DFT results

Ge2SbPO [Cm], -2.25% biaxial strain in the (100) plane, other dimensions held by PBEsol => strain-induced change in total energy 9.289 meV per atom, average in-plane stress (σ<sub>xx</sub> + σ<sub>yy</sub>)/2 (tensile > 0) -3.133 GPa
Hf2ZrS6 [R-3], -1% biaxial strain in the (0001) plane by vdW-DF-cx => strain-induced change in total energy 2.379 meV per atom, average in-plane stress (σ<sub>xx</sub> + σ<sub>yy</sub>)/2 (tensile > 0) -1.801 GPa
monoclinic ordered Zr<sub>0.5</sub>Ti<sub>0.5</sub>V<sub>2</sub>Si<sub>6</sub> [P2], +1.5% shear strain between [100] and [010] by MACE-MPA-0 (machine-learned potential) => strain-induced change in total energy 1.118 meV per atom, shear stress 1.770 GPa
trigonal ordered ZnSe<sub>0.5</sub>Te<sub>0.5</sub> [P3m1], -3.6% uniaxial strain along [0001] by PET-OMat-S+D3(BJ) (machine-learned potential) => strain-induced change in total energy 9.841 meV per atom, uniaxial normal stress (compression negative) -3.373 GPa